First-principles data

Within GGA-PBEsol, TaSe₄ (space group P4/mcc, tetragonal) is found to have a bulk modulus of 55 GPa. Sc₂Se₂S(0001) (space group R3̄m, rhombohedral) was studied in r2SCAN+rVV10, where its ionization potential equals 6.8 eV.